- amorphous In-Ga-Zn oxide (In:Ga:Zn = 2:3:1), O atom (bonded to 2 In and 2 Ga at 1.86 to 2.47 Å), defect-free, quenched sample 8: HSE06 on r2SCAN geometries (remark: such values missed their lab check; a learned potential made the glass) ¹⁷O QCC (C_Q) -3.19 MHz
- amorphous Ga-Zn-O with Ga:Zn = 5:1, O atom (bonded to 1 Ga and 2 Zn; to 1 Ga and 3 Zn without the defect; 3.21 Å from the defect) at an O vacancy (charge +2; the missing O was bonded to 3 Ga; nearest metals Ga at 2.2 Å, Ga at 2.3 Å, Ga at 2.4 Å, Ga at 2.9 Å and Ga at 3.3 Å): LAK on r2SCAN geometries (remark: such values missed their lab check; a learned potential made the glass) ¹⁷O QCC (C_Q) -3.79 MHz
- amorphous form of InGaZnO4, O atom (bonded to 2 Ga and 1 Zn; 3.98 Å from the defect) at an O vacancy holding one H (charge -1; as H on metal; the missing O was bonded to 2 In and 2 Zn; nearest metals Zn at 1.8 Å, Zn at 2.0 Å, In at 2.1 Å, In at 2.6 Å and Zn at 3.8 Å): HSE06 on r2SCAN geometries (remark: such values missed their lab check; a learned potential made the glass; it may ionize in a larger cell; metals trap two of the electrons, and in HSE06 such forms are almost never as stable as charge +1) ¹⁷O QCC (C_Q) 5.55 MHz
- amorphous In-Zn-O with In:Zn = 5:1, O atom (bonded to 3 In; 3.24 Å from the defect) at interstitial H (charge -1; as a hydroxyl; nearest metals Zn at 2.4 Å, Zn at 2.4 Å, Zn at 2.5 Å, In at 2.5 Å and In at 3.1 Å): r²SCAN (remark: such values missed their lab check; a learned potential made the glass; metals trap two of the electrons, and in HSE06 such forms are almost never as stable as charge +1; includes a lasting rearrangement of the glass; the sign means little, as η is near 1) ¹⁷O QCC (C_Q) 3.90 MHz, asymmetry parameter of the nuclear quadrupole interaction 0.92
- amorphous Ga-Zn-O with Ga:Zn = 2:1, O atom (bonded to 3 Ga; 2.37 Å from the defect) at interstitial H (charge -1; as a hydroxyl; nearest metals Zn at 2.2 Å, Zn at 2.5 Å, Ga at 2.5 Å, Ga at 2.7 Å and Ga at 2.7 Å): HSE06 on r2SCAN geometries (remark: such values missed their lab check; a learned potential made the glass; the structure isn't a minimum in HSE06; metals trap two of the electrons; includes a lasting rearrangement of the glass) ¹⁷O QCC (C_Q) 5.24 MHz
- amorphous In-Ga-O with In:Ga = 1:2, O atom (bonded to 1 In and 2 Ga; 2.46 Å from the defect) at an O vacancy holding one H (charge +1; as H on metal; the missing O was bonded to 3 Ga; nearest metals Ga at 1.6 Å, Ga at 2.8 Å, Ga at 2.9 Å, In at 3.1 Å and Ga at 3.5 Å): LAK on r2SCAN geometries (remark: such values missed their lab check; a learned potential made the glass) ¹⁷O QCC (C_Q) -5.91 MHz
- amorphous In-Ga-O with In:Ga = 2:1, O atom (bonded to 1 In and 2 Ga; 3.01 Å from the defect) at interstitial H (charge -1; as a hydroxyl; nearest metals Ga at 2.4 Å, In at 2.7 Å, In at 2.8 Å, Ga at 2.8 Å and In at 3.0 Å): HSE06 on r2SCAN geometries (remark: such values missed their lab check; a learned potential made the glass; it may ionize in a larger cell; metals trap two of the electrons, and in HSE06 such forms are almost never as stable as charge +1) ¹⁷O QCC (C_Q) 5.35 MHz
- amorphous In-Ga oxide (In:Ga = 1:5), O atom (bonded to 3 Ga at 1.87 to 1.94 Å), defect-free, quenched sample 5: HSE06 on r2SCAN geometries (remark: such values missed their lab check; a learned potential made the glass) ¹⁷O QCC (C_Q) 6.92 MHz